First-principles data

Compound & Symmetry & System & Functional & Remark & Result \\
\hline
film of tetragonal CdGeAs$_{2}$(101) on tetragonal AgGaSe$_{2}$(101), lattice match 2 & - & - & r2SCAN+rVV10 with HSE06 band edges & this method missed its lab check & valence offset (film less substrate) 0.48 eV; conduction offset (film less substrate) -0.46 eV \\
Be5Te3Se2 & I-4m2 & - & r2SCAN with spin–orbit coupling & - & undoped carriers of each sign (900 K) 1.2e+14 per cm³ \\
Br$_{2}$Ti & P-3m1 & - & revPBE+D3 & - & net magnetic moment 0.00 μB per atom \\
CuFNb$_{2}$O$_{6}$Sr & I-4m2 & - & HSE06 with spin–orbit coupling & - & undoped Seebeck coefficient (600 K) -1029 μV/K \\
AsBeGeP & I2$_{1}$2$_{1}$2$_{1}$ & - & r²SCAN & - & rms displacement at 298 K (As, a) 0.074 Å; rms displacement at 298 K (As, b) 0.075 Å; rms displacement at 298 K (As, c) 0.074 Å; rms displacement at 298 K (P, a) 0.075 Å; rms displacement at 298 K (P, b) 0.075 Å; rms displacement at 298 K (P, c) 0.075 Å \\
Hg$_{2}$S$_{3}$Zn & Cmc2$_{1}$ & Hg self-interstitial ($\mathrm{Hg_{i}}$), Δμ at the growth limit of lowest defect ΔH$_{f}$ & r2SCAN with HSE06 band edges & further charges may be stable & formation energy with Fermi level in mid gap 0.71 eV \\
BiSb$_{3}$Te$_{6}$ & R-3m & - & r2SCAN with spin–orbit coupling & The undoped crystal's own electrons and holes change the coefficient by 10 μV/K or more up to 10¹⁸ per cm³ at 300 K, up to 10¹⁹ at 600 K and up to 10²⁰ at 900 K, and the second set's often at heavier doping and lower temperature too. Those values hang on the gap, and on giving electrons and holes the same relaxation time. r2SCAN usually makes a gap too narrow. HSE06 gives these bands a gap of 0.14 eV & undoped Seebeck coefficient (a, 900 K) 21 μV/K \\
AuHfInTi & P4mm & Mössbauer hyperfine parameters of 197Au & r²SCAN & - & quadrupole splitting (Au) -2.59 mm/s; field gradient Vzz (Au) -24.4 ×10²¹ V/m²; field gradient's asymmetry (Au) 0.00 \\
Ba$_{2}$O$_{4}$Y & I4/mmm & - & r²SCAN & - & Curie temperature 60 K \\
Co14IrPt & P4/mmm & - & r²SCAN & - & field gradient Vzz (Ir) -0.78 ×10²¹ V/m²; field gradient's asymmetry (Ir) 0.00; quadrupole coupling size (Ir) 15.3 MHz; highest NQR line (Ir) 7.65 MHz; field gradient Vzz (Pt) -1.07 ×10²¹ V/m²; field gradient's asymmetry (Pt) 0.00 \\
IrRhTaV & I-4m2 & Mössbauer hyperfine parameters of 193Ir & r²SCAN & - & quadrupole splitting (Ir) 0.19 mm/s; field gradient Vzz (Ir) 1.15 ×10²¹ V/m²; field gradient's asymmetry (Ir) 0.62 \\
AgCuF$_{6}$Ir & P4$_{2}$nm & - & r²SCAN & - & field gradient Vzz (Ag) 1.99 ×10²¹ V/m² \\
AgCu$_{3}$In$_{4}$Te$_{8}$ & P1 & - & r2SCAN+rVV10 and r2SCAN & - & hole polaron mass 0.51 m_e \\
CrTiIrO6 & P42nm & - & r2SCAN+U & - & field gradient's asymmetry (Cr) 0.25 \\
KSbB2O6 & Cc & at 300 K & r²SCAN & - & lattice thermal conductivity (a) 2.3 W/(m K); lattice thermal conductivity (b) 2.2 W/(m K); lattice thermal conductivity (c) 3.8 W/(m K) \\
rhombohedral Ca$_{2}$AsI(10-11)/grossite CaAl$_{4}$O$_{7}$(11-1) junction & - & - & r2SCAN+rVV10 & - & work of separation 1.10 J/m²; interface dipole -1.10 eV \\
Os$_{4}$P$_{12}$U & Im-3 & - & r²SCAN & - & field gradient Vzz (Os) 13.3 ×10²¹ V/m²; field gradient's asymmetry (Os) 0.12; quadrupole coupling size (Os) 276 MHz; highest NQR line (Os) 138 MHz \\
Cs$_{2}$Te$_{5}$ & Cmcm & - & r2SCAN+rVV10 and r2SCAN & - & electron polaron mass 0.51 m_e \\
Ag$_{3}$La$_{2}$ & Cmcm & - & r²SCAN & - & volume 26.4 Å³ per atom \\
Br$_{8}$GaNpSn$_{2}$ & P2/m & - & r2SCAN+rVV10 shifted to the HSE06 gap & - & refractive index at long wavelengths 2.13; electronic permittivity 4.53; refractive index at 589 nm 2.24; birefringence at long wavelengths 0.025; birefringence at 589 nm 0.053; Abbe number 13 \\
Co$_{2}$Pd$_{2}$Pt & Immm & - & r2SCAN with spin–orbit coupling & - & magnetic anisotropy constant 7.62 MJ/m³; magnetic anisotropy energy 1.6 meV per magnetic atom; magnetic anisotropy field 22 T; magnetic hardness parameter 3.54; bound on the energy product 152 kJ/m³ \\
AlAu & Pnma & - & r²SCAN & - & field gradient Vzz (Au) -15.2 ×10²¹ V/m²; field gradient's asymmetry (Au) 0.28; quadrupole coupling size (Au) 201 MHz; highest NQR line (Au) 102 MHz \\
tetragonal FeS & - & - & r2SCAN+rVV10 shifted to the HSE06 gap & - & calculated onset above band gap 0.22 eV; onset of direct absorption at 10 per μm 2.85 eV; direct absorption at 589 nm 0.00 per μm; efficiency of an ideal solar cell 0.5 μm thick by direct absorption 15.6 % \\
Ni3Pt2 & R-3m & - & r²SCAN & - & absorption of a small sphere in water (400 to 700 nm) 14 μm²/μm³; absorption of a small sphere in water (700 to 1350 nm) 2.8 μm²/μm³ \\